{"formula": "Mo2W2TaC5", "sg": "No. 156", "case": "P3m1-type order, 17% pairs of dissimilar atoms", "xc": "r2SCAN meta-GGA", "density [g cm⁻³]": 12.56, "⟨d_NN⟩ [angstrom]": 2.194, "unit cell dimension a [angstrom]": 2.934, "c-axis length [angstrom]": 28.40}